{"compound": "Hf2 O6 Zr1", "space_group": "P-3m1, No. 164", "method": "DFT-r2SCAN", "theoretical band gap [eV]": 4.05}
{"compound": "AlPS4", "space_group": "P-42c", "method": "PBE+D3(BJ)", "theoretical band gap [eV]": 2.42}